First-principles data

[optB88-vdW//r²SCAN+rVV10] bare Cu(111), reaction [C4H9S]* + AlH3(NMe3) → [C4H9S]AlH3* + NMe3 (AlH3(NMe3) = trihydrido(trimethylamine)aluminium) at a full inhibitor layer of butanethiol (bound by BuSH → C4H9S* + ½ H2; 6.1 per nm²), 1.48 nm² cell (remark: not checked against measurements): reaction energy (from the separated reactants to the adsorbed products) = 1.37 eV, reaction energy (from the separated reactants to the separated products) = 1.74 eV
[rev-vdW-DF2//r²SCAN+rVV10] clean TiN (100) facet, reaction Y(MeCp)3 → Y(MeCp)2* + MeCp* (Y(MeCp)3 = tris(methylcyclopentadienyl)yttrium) at a full inhibitor layer of butanethiol (bound by BuSH → C4H9S* + ½ H2; 5.6 per nm²), less one molecule per cell,, lateral cell area: 1.78 nm² (remark: not checked against measurements; a surface atom is drawn up, over an unknown barrier; from a constrained structure, not a true saddle; its electronic state is in doubt; the reference layer relaxed to a lower form): transition-state energy (relative to the separated reactants) = 7.41 eV, activation barrier (from the adsorbed state) = 7.98 eV, shift of the transition-state energy by the inhibitor (inhibited less uninhibited surface, each at its best site) = 7.78 eV
[transition-state theory on r²SCAN+rVV10] bare Ru(0001) slab, reaction Ru(acac)2(CO)2 → Ru(acac)2(CO)* + CO* (Ru(acac)2(CO)2 = bis(acetylacetonato)dicarbonylruthenium) at a full inhibitor layer of butanethiol (bound by BuSH → C4H9S* + ½ H2; 5.7 per nm²), cell footprint 1.57 nm², gas pressure set to 10 Pa (remark: not checked against measurements; a surface atom is drawn up, over an unknown barrier; from a constrained structure, not a true saddle; with estimated vibrations): Arrhenius activation energy of the reaction from the adsorbed state (250 °C) = 5.62 eV, log10 of the prefactor of the reaction from the adsorbed state in s⁻¹ (250 °C) = 11.4, log10 of the rate constant of the reaction from the adsorbed state in s⁻¹ (250 °C) = -42.7, log10 of the reaction probability per collision (250 °C) = -56.6
[transition-state theory on optB88-vdW//r²SCAN+rVV10] amorphous Al2O3 with 7.2 OH per nm², carrying the product of O-H* + Ru(C6H6)(chd) → O-Ru(C6H6)(chd·H)*, H2 adsorbed, 1.11 nm² cell, gas at 10 Pa (remark: not checked against measurements; one patch of a glass that a learned potential made; the slab has a lower form): log10 of the equilibrium fractional coverage by the intact molecule, ignoring reactions (250 °C) = -7.4
[r²SCAN+rVV10] clean, unfunctionalized surface of amorphous HfO2, MoO2Cl2 adsorbed on a full inhibitor layer of aniline (bound by aniline → C6H6N* + H*; 1.7 per nm²), less one molecule per cell,, lateral cell area: 1.19 nm² (remark: not checked against measurements; one patch of a glass that a learned potential made; the reference layer relaxed to a lower form): molecular adsorption energy (negative if bound) = -2.24 eV
[transition-state theory on rev-vdW-DF2//r²SCAN+rVV10] bare W(110) slab, reaction MoO2Cl2 → MoO2Cl* + Cl* at a full inhibitor layer of butanethiol (bound by BuSH → C4H9S* + ½ H2; 6.1 per nm²), cell footprint 1.48 nm², gas pressure set to 10 Pa (remark: not checked against measurements; from a constrained structure, not a true saddle; the adsorbed precursor is ionized, so this holds only at about one per cell; the inhibitors move aside, over an unknown barrier; the top may be a constrained point on the way into the layer; with estimated vibrations): log10 of the rate constant of the reaction from the adsorbed state in s⁻¹ (400 °C) = -9.2
[transition-state theory on HSE06-D3(BJ)//r²SCAN+rVV10] amorphous SiO2 with 4.1×10¹⁴ OH/cm², reaction O-H* + MoCl5 → O-MoCl4* + HCl at a full inhibitor layer of (dimethylamino)dimethyl(3,3,3-trifluoropropyl)silane (bound by SiMe2(C2H4CF3)(NMe2) + H* → SiC5H10F3* + C2H7N; 2.1 per nm²), cell footprint 1.45 nm², gas pressure set to 10 Pa (remark: not checked against measurements; an unconfirmed saddle; one patch of a glass that a learned potential made; the slab has a lower form; with estimated vibrations): log10 of the net rate per site in s⁻¹, ignoring competing reactions (250 °C) = -5.9, log10 of the net rate per site in s⁻¹, ignoring competing reactions (400 °C) = -4.7, log10 of the net rate per site in s⁻¹, ignoring competing reactions (550 °C) = -3.9
[transition-state theory on r²SCAN+rVV10] amorphous Si3N4 with 4.3 NH2 and 4.3 NH per nm², carrying the product of N-H* + MoCp2H2 → N-MoH2(C5H5)* + CpH, reaction MoH2(C5H5)* + H2 → MoH3(C5H5)* + H* (with that H on an atom that held the fragment), cell footprint 1.16 nm², gas pressure set to 10 Pa (remark: not checked against measurements; includes a rearrangement of the surface; its edge-sharing tetrahedra may be unusually reactive; one patch of a glass that a learned potential made; the product can fall back, so it assumes a further step that takes 1 s; the slab has a lower form): log10 of the net rate per site in s⁻¹, ignoring competing reactions (150 °C) = -11.4, log10 of the net rate per site in s⁻¹, ignoring competing reactions (250 °C) = -11.3, log10 of the net rate per site in s⁻¹, ignoring competing reactions (350 °C) = -11.2, log10 of the net rate per site in s⁻¹, ignoring competing reactions (450 °C) = -11.1
[transition-state theory on optB88-vdW//r²SCAN+rVV10] AlN(0001), with NH2 on three in four of the top Al atoms and NH3 on the rest, carrying the product of Mo(MeCp)(CO)2(NO) → Mo(MeCp)(CO)(NO)* + CO, H2 adsorbed, 1.00 nm² cell (remark: not checked against measurements; the polar slab has an unscreened field): Arrhenius activation energy of molecular desorption (250 °C) = 0.06 eV, log10 of the rate constant of molecular desorption in s⁻¹ (150 °C) = 11.8, log10 of the rate constant of molecular desorption in s⁻¹ (250 °C) = 11.9, log10 of the rate constant of molecular desorption in s⁻¹ (350 °C) = 12.0, log10 of the rate constant of molecular desorption in s⁻¹ (450 °C) = 12.0
[r²SCAN+rVV10] wz-CoO(0001) with 5.7 bridging OH nm⁻², as a model of the native oxide on cobalt, reaction O-H* + Hf(NMe2)4 → O-Hf(NMe2)3* + HNMe2 (Hf(NMe2)4 = tetrakis(dimethylamido)hafnium) at a full inhibitor layer of ethanol (bound by EtOH + OH* → C2H5O* + H2O; 5.7 per nm²), less one molecule per cell,, lateral cell area: 1.40 nm²: Bader charge of the reacting O atom at the transition state = -1.30 e, Bader charge of the reacting H atom at the transition state = 0.54 e, Bader charge of the reacting Hf atom at the transition state = 2.49 e, Bader charge of the reacting N atom at the transition state = -1.23 e
[transition-state theory on r²SCAN+rVV10] hydroxylated hexagonal La2O3(0001) slab with a surface OH concentration of 10.0 nm⁻², tricarbonyl(trimethylenemethane)ruthenium adsorbed on a full inhibitor layer of butanethiol (bound by BuSH + OH* → C4H9S* + H2O; 5.8 per nm²), less one molecule per cell,, cell footprint 1.20 nm², gas pressure set to 10 Pa (remark: not checked against measurements; the slab has a lower form; the surface has many forms, and lower ones may exist; with estimated vibrations): log10 of the equilibrium fractional coverage by the intact molecule, ignoring reactions (250 °C) = -8.4
[rev-vdW-DF2//r²SCAN+rVV10] amorphous WO3 with 4.1 OH per nm² (a model of tungsten's native oxide), carrying the product of O-H* + Ru(dmbd)(CO)3 → O-Ru(CO)3(dmbd·H)*, reaction Ru(CO)3(dmbd·H)* + H2 → Ru(CO)2(dmbd·H)(H2)* + CO, 1.46 nm² cell (remark: not checked against measurements; one patch of a glass that a learned potential made): reaction energy (from the separated reactants to the adsorbed products) = 0.85 eV, reaction energy (from the separated reactants to the separated products) = 1.01 eV, desorption energy of the gaseous product = 0.16 eV
[r²SCAN+rVV10] disordered RuO2/Ru(0001) with 3.8 OH nm⁻², a stand-in for ruthenium's native oxide, reaction O-H* + Ru(EtCp)2 → O-Ru(EtCp)* + EtCpH (Ru(EtCp)2 = bis(ethylcyclopentadienyl)ruthenium) at a full inhibitor layer of acetic acid (bound by AcOH + OH* → C2H3O2* + H2O; 3.8 per nm²), less one molecule per cell,, lateral cell area: 1.57 nm² (remark: one patch of a glass that a learned potential made; the reference layer relaxed to a lower form): Bader charge of the reacting H atom at the transition state = 0.43 e, Bader charge of the reacting Ru atom at the transition state = 0.97 e, Bader charge of the reacting C atom at the transition state = -0.17 e
[transition-state theory on optB88-vdW//r²SCAN+rVV10] bare Mo(110), reaction MoCl5 → MoCl4* + Cl* at a full inhibitor layer of FC6H4NH2 (bound by FC6H4NH2 → C6H5NF* + ½ H2; 2.6 per nm²), less one molecule per cell,, 1.54 nm² cell, gas at 10 Pa (remark: not checked against measurements; its electronic state is in doubt; with estimated vibrations): log10 of the rate constant of the reaction from the adsorbed state in s⁻¹ (400 °C) = 10.9
[optB88-vdW//r²SCAN+rVV10] amorphous MoO3 with 4.1 OH per nm² (a model of molybdenum's native oxide), reaction O-H* + Ru(EtCp)2 → O-Ru(EtCp)* + EtCpH (Ru(EtCp)2 = bis(ethylcyclopentadienyl)ruthenium) at a full inhibitor layer of 3-hexyne (bound by hexyne + H* → C6H11*; 2.7 per nm²), 1.46 nm² cell (remark: not checked against measurements; a higher saddle may lie on the way; a lower path may exist; from a constrained structure, not a true saddle; one patch of a glass that a learned potential made): transition-state energy (relative to the separated reactants) = 1.45 eV, activation barrier (from the adsorbed state) = 2.39 eV, shift of the transition-state energy by the inhibitor (inhibited less uninhibited surface, each at its best site) = 1.81 eV
[r²SCAN+rVV10] silicon (100)-(2×1) surface in which every dimer carries one NH2 group and one hydrogen atom (NH2 always on the same side of the row), tetrakis(ethylmethylamido)hafnium adsorbed, lateral cell area: 1.18 nm² (remark: not checked against measurements; crowded by its periodic images): molecular adsorption energy (negative if bound) = -0.98 eV
[transition-state theory on HSE06-D3(BJ)//r²SCAN+rVV10] amorphous InGaZnO4 with 6.9×10¹⁴ OH/cm², bis(cyclopentadienyl)ruthenium adsorbed, lateral cell area: 1.16 nm² (remark: not checked against measurements; one patch of a glass that a learned potential made; the slab has a lower form): Arrhenius activation energy of molecular desorption (250 °C) = 0.97 eV, log10 of the rate constant of molecular desorption in s⁻¹ (150 °C) = 4.9, log10 of the rate constant of molecular desorption in s⁻¹ (250 °C) = 7.2, log10 of the rate constant of molecular desorption in s⁻¹ (350 °C) = 8.7, log10 of the rate constant of molecular desorption in s⁻¹ (450 °C) = 9.7